compound; space group; system; functional; remark; ¹⁷O A-tensor eigenvalue of smallest magnitude [MHz]; intermediate-magnitude principal value of the ¹⁷O hyperfine tensor [MHz]; largest-magnitude principal value of the ¹⁷O hyperfine tensor [MHz]; core contribution to the ¹⁷O Fermi contact term [MHz]
baddeleyite-type hafnium oxide; -; F-Ti pair (F_O–Ti_Hf), charge -1, spin 1, on the O site with 3 Hf at a mean 2.08 Å, about C1 symmetry, nucleus: O with 3 Hf at 2.09 to 2.21 Å and 1 Ti at 2.24 Å, 2.24 Å from the atom with the most spin; DFT-HSE06; -; -1.34; 1.71; 3.17; 0.53
monoclinic ZrO2; P21/c; Os on Zr's site, charge +2, spin 1, about C1 symmetry, nucleus: O with 1 Os at 1.88 Å and 2 Zr at 2.24 to 2.29 Å, 1.88 Å from the atom with the most spin; DFT-HSE06; -; -3.77; 4.95; -25.7; 9.21
alpha-Al2O3; R-3c; Y on Al's site next to interstitial O, charge -1, spin 1/2, about C1 symmetry, nucleus: O with 2 Al at 1.85 Å, 1 O at 1.86 Å and 1 Y at 2.18 Å, part of the defect, 1.86 Å from the atom with the most spin; DFT-HSE06; this charge is never the stable one; -28.7; -29.2; -256; 63.2